[transition-state theory on r2SCAN+rVV10] clean (0001) surface of ruthenium, reaction [C4H9S]* + Ru(chd)(CO)3 → [C4H9S]Ru(chd)(CO)2* + CO (Ru(chd)(CO)3 = tricarbonyl(1,3-cyclohexadiene)ruthenium) at a full inhibitor layer of butanethiol (bound by BuSH → C4H9S* + ½ H2; 5.7 per nm²), 1.57 nm² supercell, gas pressure 10 Pa (remark: not checked against measurements; from a constrained structure, not a true saddle; the final products' energy is unknown; with estimated vibrations): log10 of the net rate per site in s⁻¹, ignoring competing reactions (150 °C) = -74.9, log10 of the net rate per site in s⁻¹, ignoring competing reactions (250 °C) = -61.4, log10 of the net rate per site in s⁻¹, ignoring competing reactions (350 °C) = -52.1
[optB88-vdW//r2SCAN+rVV10] clean (111) surface of platinum, H2 adsorbed, simulation cell cross-section 1.07 nm² (remark: not checked against measurements; its electronic state is in doubt): molecular adsorption energy (negative if bound) = -0.07 eV
[CCSD(T)//PBE0-D3(BJ)] gas-phase reaction [Al(NHMe)3]2 → 2 Al(NHMe)3 (remark: not checked against measurements): dissociation enthalpy at 298 K = 220.9 kJ/mol
[RPBE + Boltzmann transport with electron-phonon scattering] BaCd (Pm-3m) (remark: the same calculation in r2SCAN missed its lab check on Hall coefficients for a constant mean free path): ordinary weak-field Hall coefficient at 295 K (negative if electron-like) = 2.03 ×10⁻¹⁰ m³/C, phonon-limited Hall mobility at 295 K = 8.0 cm²/(V s)
[LDA] polar orthorhombic (Pca2_1) ZrO₂, Y on 6.25% of cation sites, Ge on 3.12% of cation sites, compensating O vacancies on 1.56% of O sites, zero stress, single Zr₂₉Y₂GeO₆₃ SQS, homogeneous polarization switching via the tetragonal phase (remark: the same calculation in r2SCAN+rVV10 missed its lab check; real films switch at far lower fields): intrinsic coercive field from the path's steepest slope (forward) = 11.9 MV/cm, intrinsic coercive field from the path's steepest slope (backward) = 9.6 MV/cm
[PBE0-D3(BJ)//ωB97X-D3(BJ)] gas-phase abstraction Si(CH3)3(N(CH3)2) + CH3 → Si(CH2)(CH3)2(N(CH3)2) + CH4 (remark: the same calculation in ωB97M-V missed its lab check on activation energies): activation enthalpy at 298 K (from separated reactants, doublet path) = 34.8 kJ/mol
[r2SCAN+rVV10] one Sr atom on free-standing pristine monolayer 1T-TiS2, where it lands, in a periodic sheet of 48 atoms: work function (on the atom's side) = 3.92 eV
[r2SCAN+rVV10 on rev-vdW-DF2 geometries] pristine (110) facet of Mo, ordered monolayer of the phosphonic acid C18H39O3P (R-PO(OH)2 → RPO3H* + ½ H2, R = octadecyl), 4.09 molecules per square nanometre, with 2 in the computational cell (remark: not checked against measurements): reaction energy per molecule (from the uncoated surface and the gas, negative if favourable) = -4.44 eV, work function of the uncoated surface = 4.77 eV
[LDA] Al,Si-codoped m-HfO₂ (P21/c), 6.25% Al and 3.12% Si per cation site, compensating V_O on 1.56% of O sites, fully relaxed, single Hf₂₉Al₂SiO₆₃ SQS (remark: not checked against measurements): calculated band gap (counting any defect levels) = 3.90 eV
[rev-vdW-DF2//r2SCAN+rVV10] a-Si₃N₄ surface bearing 4.3 NH₂ groups and 4.3 NH groups per nm², reaction [C6H5S]* + Ru(tmm)(CO)3 → [C6H5S]Ru(tmm)(CO)2* + CO (Ru(tmm)(CO)3 = tricarbonyl(trimethylenemethane)ruthenium) at a full inhibitor layer of benzenethiol (bound by PhSH + NH2* → C6H5S* + NH3; 3.4 per nm²), less one molecule per cell,, simulation cell cross-section 1.16 nm² (remark: not checked against measurements; its edge-sharing tetrahedra may be unusually reactive; one patch of a glass that a learned potential made; the slab has a lower form): reaction energy (from the separated reactants to the adsorbed products) = 1.68 eV, reaction energy (from the separated reactants to the separated products) = 1.68 eV
[ωB97M-V/C-PCM//B3LYP-D4] neutral aqueous hydrolysis of the Si-O bond in the HSQ model cluster SiH₂(OH)-OSiH₃, competing associative path, not the lowest found, 3 extra explicit waters, pure water (remark: this method missed its lab check; the vibrations don't confirm a saddle): Gibbs energy barrier at 25 °C (largest rise from the reactants or any minimum reached first) = 91.3 kJ/mol
[r²SCAN] copper (#225), (111) cleavage with In replacing Cu atoms at the fracture plane, 4.52 In atoms/nm² (1 per 4 primitive in-plane cells), charge-neutral supercell, cleavage plane between atomic layers 2.06 Å apart, In in the crystal prior to cleavage: Bader charge of In = 0.43 e, shortest In-Cu distance = 2.527 Å, expansion normal to the sheet = 0.26 Å
[r2SCAN with semicore states] amorphous InGaZnO₄ quenched at 3 K/ps, Zn atom (bonded to 5 O at 1.95 to 2.31 Å), no defects, quench #5 (remark: such values missed their lab check; a learned potential made the glass): quadrupole coupling C_Q of ⁶⁷Zn = -16.3 MHz
[rev-vdW-DF2//r2SCAN+rVV10] O/W(110) with 28.3 O atoms nm⁻² adsorbed on the originally clean surface, 0.85 nm^2 surface supercell (remark: a rebuilt layer, which a real surface needn't reach; r2SCAN+rVV10 missed its lab check on level shifts): work function = 6.93 eV, change in work function from the unmodified surface = 1.93 eV
[r²SCAN] interstitial H in amorphous In-Ga oxide (In:Ga = 1:2) (remark: a learned potential made the glass; not checked against measurements; some of its traps are shallow in r2SCAN, and may ionise in a larger cell): standard deviation over sites of the energy as a hydroxyl beside two trapped electrons less that as a hydride (charge -1) = 0.40 eV
[r²SCAN] a-InGaZnO (In:Ga:Zn = 1:2:1), O atom (bonded to 3 Ga; to 3 Ga and 1 Zn without the defect; 3.59 Å from the defect) at an O vacancy holding two H (charge +2; as one H on metal and a hydroxyl; the missing O was bonded to 2 In, 1 Ga and 1 Zn; nearest metals Zn at 2.0 Å, Ga at 2.1 Å, In at 2.5 Å, In at 2.9 Å and Ga at 3.2 Å) (remark: not checked against measurements; a learned potential made the glass; without the cell's charged background, about 0.2 eV higher per unit of positive charge; with the core hole its sign may differ): initial-state O 1s binding-energy shift (relative to its element's mean in the defect-free film) = 0.31 eV, initial-state O 1s binding-energy shift (relative to the same atom without the defect) = -0.30 eV
[rev-vdW-DF2] a 4-layer stack of H-MoTe2 in AbA BcB AbA BcB stacking, sites lettered from the bottom, anions in capitals, doped by two symmetric gates, carriers at 300 K, atoms held fixed (remark: not checked against measurements): share of the carriers on layer 1 from the bottom with 0.3×10¹³ electrons per cm² = 0.17, share of the carriers on layer 2 from the bottom with 0.3×10¹³ electrons per cm² = 0.30, share of the carriers on layer 3 from the bottom with 0.3×10¹³ electrons per cm² = 0.40, share of the carriers on layer 4 from the bottom with 0.3×10¹³ electrons per cm² = 0.14, share of the carriers on layer 1 from the bottom with 1×10¹³ electrons per cm² = 0.19, share of the carriers on layer 2 from the bottom with 1×10¹³ electrons per cm² = 0.29
[HSE06+rVV10 on r2SCAN+rVV10 geometries] 1T-SnS₂ monolayer, free-standing, with adjacent upper-face and lower-face S vacancies at minimum separation and one K atom (remark: the same calculation in r2SCAN+rVV10 missed its lab check; the highest hop lies on one face, not in the crossing): energy relative to the free atom (at the transition state for passing through) = -1.12 eV, energy relative to an adatom on the pristine sheet (at the transition state for passing through) = 1.45 eV
[r2SCAN+rVV10] amorphous HfO2 with 6.7 OH per nm², reaction [C6H6N]* + HfCl4 → Cl* + [C6H6N]HfCl3 at a full inhibitor layer of aniline (bound by aniline + OH* → C6H6N* + H2O; 4.2 per nm²), less one molecule per cell,, 1.19 nm² cell (remark: not checked against measurements; from a constrained structure, not a true saddle; one patch of a glass that a learned potential made; the products lie above the transition state): transition-state energy (relative to the separated reactants) = -0.19 eV
[r2SCAN+rVV10] α-PdCl2(110), reaction Pd* + 2 Cl* + NH3(g) → Pd vacancy + PdCl2(NH3)(g) at a top Pd atom (originally bonded to 4 Cl), 1.55 nm² cell (remark: not checked against measurements): overall reaction energy per atom removed = 3.56 eV
[r2SCAN+rVV10] Si(001) 2×1 surface without co-adsorbates, reaction Cl* + H* → HCl(g) (recombinative desorption) at the two atoms of one dimer (Si-Cl and C-H), periodic surface cell, 2.36 nm²: Cl-H distance at the transition state (a bond that the reaction forms) = 1.33 Å, C-H distance at the transition state (a bond that the reaction breaks) = 2.06 Å, Si-Cl distance at the transition state (a bond that the reaction breaks) = 3.05 Å, lower bound on the transition state's imaginary frequency = 40 cm-1
[detailed balance with unit sticking on r2SCAN+rVV10//rev-vdW-DF2] N₂H₄* on Ir(111) (remark: the same calculation in rev-vdW-DF2 missed its lab check on binding energies): log10 of the desorption rate constant in s⁻¹ (200 °C) = -3.1, log10 of the desorption rate constant in s⁻¹ (300 °C) = 0.4, log10 of the desorption rate constant in s⁻¹ (400 °C) = 2.9
[r²SCAN] zirconium nitride (#225), silver diffusing by the vacancy mechanism, on the Zr sublattice, in a pair with one Zr vacancy (remark: this method missed its lab check): activation energy of diffusion at a fixed vacancy concentration = 3.35 eV
[rev-vdW-DF2] formation of Co(TMEDA)Cl* and AlClI₂* from Co(TMEDA)Cl₂* and AlI₂* over Al/Co-terminated CoAl(110), tmeda: tetramethylethylenediamine (remark: this method missed its lab check; a bond is so stretched that an adsorbate may be little more than its pieces; the barrier may be far too high, as the path may not begin at the reactant's lowest pose; further bonds break past the saddle): activation barrier from the separately adsorbed reactants = 0.93 eV